formula; space group; system; functional; remark; DOS near EF (about ±0.4 eV) [states/eV per atom]
4H-niobium diselenide; P-6m2; -; rev-vdW-DF2; doubtful; 0.705
Ni2GaAl; Fm-3m; Pb substituting for Al, 1 in 8; r2SCAN+rVV10; -; 0.445